DFT results

[DFT-r2SCAN] RuIr₅ in Cmmm: bare plasma frequency ωpl = 9.10 eV, root-mean-square Fermi velocity = 7.40 ×10⁵ m/s, ρ0 × λ = 4.67 ×10⁻¹⁶ Ω m², lowest plasma frequency ωp = 8.32 eV, highest plasma frequency ωp in any direction = 9.65 eV, ρ × λ (best axis) = 4.23 ×10⁻¹⁶ Ω m²